Task: estimate the PBE0-D3(BJ) on r²SCAN+rVV10 geometries result for the reaction Si-O + HF → Si-F + H-O of one molecule with one Si-O bond in H-free amorphous silicon oxycarbide with 9 at.% C (Si42C10O64 model) (at one 1.7 Å bond picked for a low transition state, with the attacked Si bonded to 3 O and 1 C, and the leaving O to 2 Si at an angle of 125° to the bond) (remark: not checked against measurements; the glass is a bond-switching model).
Answer: energy of the molecule beside the bond before it reacts (relative to the free gas and the empty glass) -0.33 eV

Q: What does PBE0-D3(BJ) on r²SCAN+rVV10 geometries give for the reaction Si-O + H2 → Si-H + H-O of one molecule with one Si-O bond in vitreous SiO2 (at one 1.62 Å bond picked as typical, with the attacked Si bonded to 4 O, and the leaving O to 2 Si at an angle of 139° to the bond) (remark: not checked against measurements; a learned potential made the glass)?
A: The energy of the molecule beside the bond before it reacts (relative to the free gas and the empty glass) is -0.06 eV.

Task: estimate the r²SCAN+rVV10 result for the reaction Si-F + NH3 → Si-NH2 + HF of one molecule with one Si-F bond in fluorinated silicate glass (SiOF) containing 7 at.% F (Si36F8O68 cell) (at one 1.58 Å bond picked for a low transition state, with the attacked Si bonded to F at 1.58, O at 1.60, O at 1.61 and O at 1.62 Å, and the leaving F to Si at 1.58 Å, the 2nd of 2 such) (remark: not checked against measurements; the glass is a bond-switching model).
Answer: energy of the molecule beside the bond before it reacts (relative to the free gas and the empty glass) -0.53 eV

Task: estimate the PBE0-D3(BJ) on r²SCAN+rVV10 geometries result for the reaction Si-O + NH3 → Si-NH2 + H-O of one molecule with one Si-O bond in a-SiO2 (1 OH per 6 Si, Si36O75H6 supercell) (at one 1.62 Å bond picked as typical, with the attacked Si bonded to 4 O, and the leaving O to 2 Si at an angle of 137° to the bond) (remark: not checked against measurements; the glass is a bond-switching model).
Answer: energy of the molecule beside the bond before it reacts (relative to the free gas and the empty glass) -0.14 eV

Task: estimate the PBE0-D3(BJ) on r²SCAN+rVV10 geometries result for the reaction Si-CH3 + CH3OH → Si-OCH3 + CH4 of one molecule with one Si-CH3 bond in organosilicate glass (SiCOH) with two methyl groups to three Si (modelled as Si27C18O45H54) (at one 1.84 Å bond picked for a low transition state and for a low product, with the attacked Si bonded to 3 O and 1 C, and the leaving C to 3 H and 1 Si at angles of 109°, 112° and 112° to the bond) (remark: not checked against measurements; the glass is a bond-switching model).
Answer: energy of the molecule beside the bond before it reacts (relative to the free gas and the empty glass) -0.58 eV

Q: What does r²SCAN+rVV10 give for the reaction Si-O + NH3 → Si-NH2 + H-O of one molecule with one Si-O bond in vitreous Si4O5N2 (at one 1.62 Å bond picked as typical, with the attacked Si bonded to 3 O and 1 N, and the leaving O to 2 Si at an angle of 124° to the bond) (remark: not checked against measurements; a learned potential made the glass)?
A: The energy of the molecule beside the bond before it reacts (relative to the free gas and the empty glass) is -0.29 eV.

Task: estimate the rev-vdW-DF2 on r²SCAN+rVV10 geometries result for the reaction Si-CH3 + H2 → Si-H + CH4 of one molecule with one Si-CH3 bond in Si22C22O33H66 supercell representing low-k OSG (SiCOH) with one terminal methyl per Si (at one 1.85 Å bond picked for a low product, with the attacked Si bonded to 3 O and 1 C, and the leaving C to 3 H and 1 Si at angles of 110°, 110° and 113° to the bond) (remark: not checked against measurements; the glass is a bond-switching model).
Answer: energy of the molecule beside the bond before it reacts (relative to the free gas and the empty glass) 0.08 eV

Task: estimate the r²SCAN on r²SCAN+rVV10 geometries result for the reaction Se-Se + HF → Se-F + H-Se of one molecule with one Se-Se bond in amorphous GeSe2 (at one 2.36 Å bond picked as typical, with the attacked Se bonded to 1 Se and 1 Ge, and the leaving Se to 1 Ge and 1 Se at an angle of 98° to the bond) (remark: not checked against measurements; a learned potential made the glass).
Answer: energy of the molecule beside the bond before it reacts (relative to the free gas and the empty glass) -0.26 eV